## Cu₃InSe₄(100) surface in I-42m, film thickness 11.2 Å
r2SCAN+D4 results
electronic density of states near the Fermi level (within about 0.2 eV): 0.568 states/eV per atom

## TaAuAl in P4/nmm
DFT-LDA results
electronic density of states near the Fermi level (within about 0.2 eV): 0.505 states/eV per atom

## Ti₃Te(111) surface in Pm-3m, film thickness 9.4 Å
DFT (PBEsol) results
electronic density of states near the Fermi level (within about 0.2 eV): 1.175 states/eV per atom

## V₃Ag₂(110) surface in I4/mmm, film thickness 6.4 Å
BEEF-vdW results
electronic density of states near the Fermi level (within about 0.2 eV): 0.847 states/eV per atom

## MoAl in P4/nmm, (100) surface, 6.4 Å film
DFT (PBEsol) results
electronic density of states near the Fermi level (within about 0.2 eV): 0.879 states/eV per atom

## Ag5Al in P-62m, (10-10) surface, 8.6 Å film
HSEsol results
remark: doubtful
electronic density of states near the Fermi level (within about 0.2 eV): 0.260 states/eV per atom

## PtBi₂ in Pnnm
r2SCAN meta-GGA results
remark: doubtful
electronic density of states near the Fermi level (within about 0.2 eV): 0.357 states/eV per atom

## Ca₃ZnAl₃Ge₂(10-10) surface in P-62m, film thickness 12.1 Å
HSE06 hybrid DFT results
electronic density of states near the Fermi level (within about 0.2 eV): 0.183 states/eV per atom

## Ni₂H in P-3m1
HSE12s results
electronic density of states near the Fermi level (within about 0.2 eV): 0.309 states/eV per atom
degree of spin polarisation around EF: -70.53 %
maximum site-projected spin moment: 1.056 μ_B

## TiRuO₄(001) surface in P2₁/c, film thickness 9.7 Å
DFT (PBEsol) results
electronic density of states near the Fermi level (within about 0.2 eV): 0.389 states/eV per atom

## LaScC in Pmmn, (010) surface, 4.6 Å film
DFT (PBEsol) results
electronic density of states near the Fermi level (within about 0.2 eV): 1.129 states/eV per atom

## V₃C₂ in R-3c
HSE06 hybrid DFT results
electronic density of states near the Fermi level (within about 0.2 eV): 0.478 states/eV per atom

## Ca3Pt2In3 in P-62m, (10-10) surface, 19.1 Å film
r2SCAN+SOC results
remark: doubtful
electronic density of states near the Fermi level (within about 0.2 eV): 0.547 states/eV per atom

## La₂Y₄Sn₃O₂(101) surface in I4/mmm, film thickness 13.7 Å
HSE06 hybrid DFT results
electronic density of states near the Fermi level (within about 0.2 eV): 0.448 states/eV per atom

## Y5CS5 in C2/m, (100) surface, 17.2 Å film
DFT (PBEsol) results
electronic density of states near the Fermi level (within about 0.2 eV): 0.231 states/eV per atom

## NiCuAl(110) surface in I4mm, film thickness 10.3 Å
r2SCAN meta-GGA results
electronic density of states near the Fermi level (within about 0.2 eV): 0.468 states/eV per atom

## Ti₄Nb₂CN₅(100) surface in C2/m, film thickness 13.6 Å
r2SCAN+D3(BJ) results
electronic density of states near the Fermi level (within about 0.2 eV): 0.416 states/eV per atom

## MoFe₂Al(110) surface in Fm-3m, film thickness 10.2 Å
MGGAC results
remark: not the ground state; doubtful
electronic density of states near the Fermi level (within about 0.2 eV): 0.766 states/eV per atom
degree of spin polarisation around EF: -11.36 %
maximum site-projected spin moment: 2.476 μ_B

## Y₃Sc₇, (100) thin film, approx. thickness: 8 Å, orientation: {110} (parent cubic basis)
DFT (PBEsol) results
electronic density of states near the Fermi level (within about 0.2 eV): 2.020 states/eV per atom

## PdAuSnSb, (11-20) thin film, approx. thickness 8 Å, Si instead of the outermost Sn
optB88-vdW results
electronic density of states near the Fermi level (within about 0.2 eV): 0.374 states/eV per atom

## YbAuSb in P63mc, (10-10) surface, 4.0 Å film
SCAN+rVV10 results
remark: doubtful
electronic density of states near the Fermi level (within about 0.2 eV): 0.317 states/eV per atom

## Ag₃InSn₂(010) surface in Cmcm, film thickness 4.3 Å
HSEsol results
electronic density of states near the Fermi level (within about 0.2 eV): 0.368 states/eV per atom

## Ir₄Al, (100) thin film, approx. thickness: 9 Å, orientation: {310} (parent cubic basis), substitution: Cu for outermost Ir
r2SCAN meta-GGA results
electronic density of states near the Fermi level (within about 0.2 eV): 0.775 states/eV per atom

## RhAl₃ in P6₃/mmc
DFT (PBEsol) results
electronic density of states near the Fermi level (within about 0.2 eV): 0.211 states/eV per atom